Calculated properties

Q: What does r²SCAN+rVV10 give for C8H12FNO4S (P-1)?
A: The main component Vzz of the EFG tensor at N is -8.34 ×10²¹ V/m², the quadrupole asymmetry parameter for nitrogen is 0.05, the N quadrupolar coupling magnitude is 4.12 MHz, the highest-frequency N NQR line is 3.15 MHz, the main component Vzz of the EFG tensor at S is 12.3 ×10²¹ V/m² and the quadrupole asymmetry parameter for sulfur is 0.22.

Task: estimate the r²SCAN+U result for Na2VCO7P (P2_1).
Answer: m*_DOS (electrons) 13 mₑ, effective density of states in the conduction band at 300 K 1.2e+21 per cm³, energy offset of the next same-spin conduction band 0.00 eV, energy offset to the CBM of the other spin channel 1.24 eV, hole effective mass mp* 7.8 mₑ and density-of-states mass md* for holes 4.9 mₑ

Task: estimate the r²SCAN+rVV10 result for PuCsGeTe3 (P2_1/m).
Answer: distance between the nearest germanium and tellurium atoms 2.66 Å, distance between the nearest plutonium and tellurium atoms 3.11 Å and distance between the nearest cesium and tellurium atoms 3.81 Å

Q: What does r²SCAN+rVV10 shifted to the HSE06 gap give for SrCsP (P4/nmm)?
A: The calculated energy difference ΔE (absorption onset minus band gap) is 0.20 eV, the direct absorption onset at α = 10 μm⁻¹ is 2.75 eV, the direct optical absorption coefficient α at λ = 589 nm is 0.00 per μm and the ideal solar cell efficiency η (thickness L = 0.5 μm, direct absorption) is 16.0 %.